{"compound": "Si₂V", "space_group": "P6₂22", "system": "randomly distributed Si vacancies, 12.2 per 100 lattice sites, or 18% of the Si sites, begun with parallel moments, atoms at rest, averaged over directions", "method": "LDA + Kubo-Greenwood on PBEsol geometries", "remark": "the host has few or slow carriers, so it may be off severalfold; the lattice partly rebuilt itself on relaxing; a cell changed shape, which a film might not allow", "residual resistivity of one spin channel alone (spin parallel to the starting moments) [μΩ cm]": 410, "residual resistivity of one spin channel alone (spin antiparallel to the starting moments) [μΩ cm]": 410}
{"compound": "Al₃Ti", "space_group": "I4/mmm", "system": "Ti randomly substituted for Al, D022 structure, 6.2 per 100 lattice sites, or 8% of the Al sites, begun with parallel moments, atoms at rest, averaged over directions", "method": "r²SCAN + Kubo-Greenwood on PBEsol geometries", "remark": "this functional tends to overestimate metals' moments; relaxed without spin", "residual resistivity of one spin channel alone (spin parallel to the starting moments) [μΩ cm]": 280, "residual resistivity of one spin channel alone (spin antiparallel to the starting moments) [μΩ cm]": 260}
{"compound": "AlNi₃", "space_group": "Pm3̄m", "system": "Ni randomly substituted for Al, 2.9 per 100 lattice sites, or 12% of the Al sites, begun with parallel moments, atoms at rest, averaged over directions", "method": "r²SCAN + Kubo-Greenwood on PBEsol geometries", "remark": "the extrapolation to zero broadening is over 20% unsure; may be somewhat high, as the method gives the perfect crystal a resistivity too; spin-orbit coupling, which is left out, would probably raise it; functionals differ widely on it; any ferromagnetism of this host is weak, and may not be real; this functional tends to overestimate metals' moments", "residual resistivity of one spin channel alone (spin parallel to the starting moments) [μΩ cm]": 22, "residual resistivity of one spin channel alone (spin antiparallel to the starting moments) [μΩ cm]": 94}